La4Pd3PtP2As2O4 [Fmm2]; r²SCAN; mean distance from Pt to its 4 nearest neighbours: 2.427 Å
YHfCoAs2(11-20) surface [P63mc], 8.0 Å slab; r2SCAN+rVV10 (remark: doubtful: it includes the strain energy of another functional's geometry); surface energy: 1.95 J/m²
Sn5S4Se6 [P3m1], Sn-site In (site 4 of 5), 1/15 substitution; mBEEF (remark: doubtful: it includes the strain energy of another functional's geometry); substitution energy: 0.61 eV
SrBi2O6 [P63/mcm], neutral Li interstitial, 36-site supercell; optB86b-vdW; calculated gap between filled and empty levels: 0.000 eV
BaCa6(10-10) surface [R-3], 14.2 Å slab; vdW-DF2; density of states within about 0.2 eV of the Fermi level: 1.219 states/eV per atom
Ba2Ni3PdP8 [P-4m2]; OFR2 (remark: doubtful); density of states within about 0.4 eV of the Fermi level: 0.355 states/eV per atom
beta-osmium tetraphosphide(001) surface, 18.7 Å slab; HISS; calculated band gap: 1.53 eV [lab value: bulk OsP4 (h, triclinic, P-1): band gap 0.6 eV (powder, 450 to 500 K, thermal gap, twice the resistivity activation energy, resistivity vs temperature)]
Pt2Pd3 [I4/mmm], neutral Pt monovacancy, 25-site supercell; PBEsol; density of states within about 0.4 eV of the Fermi level: 1.601 states/eV per atom
Zr3MoRu2Si3 [Cm]; r2SCAN+D3(BJ); density of states within about 0.4 eV of the Fermi level: 0.333 states/eV per atom
InGaTe3(001) surface [P21/c], 11.0 Å slab; HSE06; electron affinity: 4.07 eV
germanium(IV) selenide [P41212]; PBEsol; volume: 26.2 Å³ per atom
Ca4In2O [I41/amd]; LDA; calculated band gap: 0.00 eV
TiSiGe(001) surface [P2/c], 6.3 Å slab; PBEsol; density of states within about 0.2 eV of the Fermi level: 0.520 states/eV per atom
V5Mo4Rh [P4/mmm]; MACE-MPA-0 (machine-learned potential); shear modulus (Hill average): 67.83 GPa; Young's modulus (Hill average): 187.0 GPa; elastic constant C11: 405.4 GPa; elastic constant C12: 182.6 GPa; elastic constant C13: 175.9 GPa; elastic constant C33: 430.9 GPa
gadolinium(III) hydride [P-3c1], neutral H monovacancy (12-fold site), in the gadolinium-rich limit, using a cell of 24 atoms; PBEsol; defect formation energy: 0.09 eV
Ge2Si2C(010) surface [Cm], 7.2 Å slab; LDA; ionization potential: 5.03 eV
dicobalt arsenide [P-62m]; r²SCAN; density of states within about 0.4 eV of the Fermi level: 0.745 states/eV per atom; spin polarisation near the Fermi level: -40.32 %; largest spin moment on one atom: 1.423 μB
FeNi3B2 [C2], neutral Fe-on-Ni antisite defect (next to 4 B, 1 Fe and 10 Ni), 36-site supercell; PBEsol; mean outward shift of the defect site's first shell of neighbours: -0.005 Å; largest shift of a host atom: 0.044 Å
ZrAg2In [P4mm]; MS-PBEl (remark: doubtful: it includes the strain energy of another functional's geometry); energy of formation: -0.15 eV per atom
TlIn4I5 [C2/m], Hg substituting for In (site 2 of 2), 1 in 12; HSE06 (remark: doubtful: it includes the strain energy of another functional's geometry); substitution energy: 1.25 eV
IrAsTe [P213], neutral As monovacancy, 48-site supercell; r²SCAN; mean outward shift of the defect site's first shell of neighbours: 0.003 Å; largest shift of a host atom: 0.301 Å
Ir3PtGe4 [Pm], Ge-site Sb (next to 4 Ir and 2 Pt), 1/16 substitution; r²SCAN; lattice constant a: 5.589 Å; lattice constant b: 3.626 Å; lattice constant c: 6.312 Å; mean distance from the doped site to its 6 nearest neighbours: 2.642 Å; change in volume per atom: 1.424 %
Sc3RhCo2 [P4/mmm], (101) surface, 11.8 Å film; PBEsol; mean distance to the nearest neighbour: 2.599 Å; distance between the film's outermost nuclei: 10.67 Å; shortest distance between two atoms: 2.439 Å
Zr6C3N [C2]; PBEsol; volume: 15.1 Å³ per atom